Simulation summary

the elementary step cyclo[C(CHCH)CHCHCHCHCH]* → cyclo[C(CHC)CHCHCHCHCH]* + H* on the Ru(10-11) surface was studied in harmonic transition-state theory on rev-vdW-DF2 (remark: this method missed its lab check on barriers), where its log10 of the forward rate constant in s⁻¹ (200 °C) equals 10.2, its log10 of the forward rate constant in s⁻¹ (300 °C) equals 10.7, its log10 of the forward rate constant in s⁻¹ (400 °C) equals 11.1 and its log10 of the backward rate constant in s⁻¹ (300 °C, per site at unit coverages) equals 6.3.

Within harmonic transition-state theory on r2SCAN+rVV10//rev-vdW-DF2, the reaction CH2NCH* → CHNCH* + H* on Al/Co-terminated CoAl(110) (remark: the same calculation in rev-vdW-DF2 missed its lab check on barriers; the slab's lower magnetic state isn't used) is found to have a log10 of the forward rate constant in s⁻¹ (200 °C) of 5.9, a log10 of the forward rate constant in s⁻¹ (300 °C) of 7.4, a log10 of the forward rate constant in s⁻¹ (400 °C) of 8.4 and a log10 of the backward rate constant in s⁻¹ (300 °C, per site at unit coverages) of 6.4.

the ALD surface step Sc(CH3C(O)CHC(CH2)O)* → Sc* + CH3C(O)CHC(CH2)O* on the Al/Sc-terminated Al3Sc(111) slab was studied in harmonic transition-state theory on RPBE//rev-vdW-DF2 (remark: the saddle has no imaginary mode on a rigid slab; DFT didn't follow the whole path), where its log10 of the forward rate constant in s⁻¹ (200 °C) equals -11.0, its log10 of the forward rate constant in s⁻¹ (300 °C) equals -6.9, its log10 of the forward rate constant in s⁻¹ (400 °C) equals -4.1 and its log10 of the backward rate constant in s⁻¹ (300 °C, per site at unit coverages) equals 7.3.

the reaction MoF2* → MoF* + F* on Mo(110) precovered with 6.2 O per nm² (1.12 nm² cell) was studied in harmonic transition-state theory on r2SCAN+rVV10//rev-vdW-DF2 (remark: the same calculation in rev-vdW-DF2 missed its lab check on clean surfaces' barriers; the layer rearranges into a higher form than its reference, and a lower one may exist), where its log10 of the forward rate constant in s⁻¹ (200 °C) equals 7.5, its log10 of the forward rate constant in s⁻¹ (300 °C) equals 8.5, its log10 of the forward rate constant in s⁻¹ (400 °C) equals 9.2 and its log10 of the backward rate constant in s⁻¹ (300 °C, per site at unit coverages) equals 8.0.